Simulation summary

amorphous In-Ga-Zn oxide (In:Ga:Zn = 5:1:3), Ga atom (bonded to 4 O; 3.52 Å from the defect) at an O vacancy (charge 0; the missing O was bonded to 2 In, 1 Ga and 1 Zn; nearest metals Ga at 1.8 Å, In at 2.1 Å, In at 2.1 Å, Zn at 2.5 Å and Ga at 3.5 Å) by LAK on r2SCAN geometries (remark: such values missed their lab check; a learned potential made the glass) → quadrupole coupling C_Q of ⁷¹Ga 8.0 MHz
gas-phase reaction InH2(SMe) → InH + MeSH by ωB97M-V//PBE0-D3(BJ) in PySCF (remark: not checked against measurements) → reaction enthalpy at 298 K 87.2 kJ/mol
α-AlF3(01-12) at its fivefold site, reaction Al* + 3 F* + 2 Al(CH3)3(g) → Al vacancy + 3 AlF(CH3)2(g) at a top Al atom (originally bonded to 5 F), 1.92 nm² cell by HSE06-D3(BJ)//r2SCAN+rVV10 (remark: r2SCAN+rVV10 missed its lab check on which materials etch) → overall reaction energy per atom removed 4.69 eV
the gas-phase insertion BCl3 + SiF2 → BCl2SiClF2 by transition-state theory with Eckart tunneling on ωB97M-V//ωB97X-D3(BJ) (remark: this method missed its lab check on rates; may be far slower at low pressure) → log10 of the rate constant in cm³ molecule⁻¹ s⁻¹ (100 °C, high-pressure limit) -16.7, log10 of the rate constant in cm³ molecule⁻¹ s⁻¹ (200 °C, high-pressure limit) -16.1, log10 of the rate constant in cm³ molecule⁻¹ s⁻¹ (300 °C, high-pressure limit) -15.7, log10 of the rate constant in cm³ molecule⁻¹ s⁻¹ (400 °C, high-pressure limit) -15.4
reaction NbCp(CO)4(g) + 2 SiH3CH3(g) → NbSi2(s) + 5/3 CH3CCH(g) + 4 CO(g) + 7/6 H2(g) + 2 CH4(g) by optB88-vdW//rev-vdW-DF2 (remark: this method missed its lab check, putting depositions too far uphill) → electronic reaction energy 3.91 eV, reaction free energy with each gas at 1 bar (200 °C) -0.07 eV, reaction free energy with each gas at 1 bar (300 °C) -0.87 eV, reaction free energy with each gas at 1 bar (400 °C) -1.66 eV
gas-phase dissociative ionization e⁻ + PO(OMe)2 → PO(OMe) + OCH3⁺ (rearranged) + 2 e⁻ by r2SCAN-D4//ωB97X-D3(BJ) (remark: not checked against measurements) → thermochemical threshold energy at 0 K 9.39 eV
reaction 3 MoO2I2(g) + 4 CO(g) → Mo(s) + 2 MoOI3(g) + 4 CO2(g) by ωB97M-V with measured sublimation enthalpies (remark: this method missed its lab check) → reaction enthalpy at 298 K -3.82 eV
α-cristobalite SiO2(101) with 4.9 single silanols per nm², after replacing 4.9 OH per nm² by Cl, 1.63 nm² cell by HSE06//r2SCAN+rVV10 → shift of the vacuum level from the unmodified surface (against the potential deep in the slab) 0.60 eV
appearance of F⁺ from gaseous CHF2I under electron impact (co-products: CHFI + 2 e⁻) by B2GP-PLYP-D3(BJ)//ωB97X-D3(BJ) (remark: this method's mean absolute error is over its lab check's limit) → thermochemical threshold energy at 0 K 22.23 eV
cubic Y2O3 (Ia-3), Zn on the Y site, charge -1, on the Y site with 6 O at 2.28 Å, atom: O with 3 Y at 2.22 to 2.29 Å and 1 Zn at 2.27 Å, 2.3 Å from the defect by DFT-r2SCAN → Bader charge of O (ground state) -1.43 e, change in the Bader charge of O (from the perfect crystal) 0.04 e
second TS in the Si-Ge bond-breaking reaction of the SiGe model cluster SiH2(OH)-GeH3 with OH⁻(aq), 3 further explicit waters, etchant at 1 mol/L, associative path; at this point: Si-Ge breaks by B3LYP-D4/C-PCM → Si-Ge distance (bond to the leaving group) 2.936 Å, magnitude of the imaginary frequency 61 cm-1
amorphous In-Ga oxide (In:Ga = 2:1), 14 non-hydroxyl O atoms (those within 4 Å of the defect) at interstitial H (charge +1; as a hydroxyl; nearest metals Ga at 2.4 Å, In at 2.4 Å, Ga at 2.6 Å, Ga at 2.6 Å and In at 2.8 Å) by DFT-r2SCAN (remark: not checked against measurements; a learned potential made the glass; includes a lasting rearrangement of the glass; without the cell's charged background, about 0.2 eV higher per unit of positive charge) → mean initial-state O 1s binding-energy shift (relative to the same atoms without the defect) 0.05 eV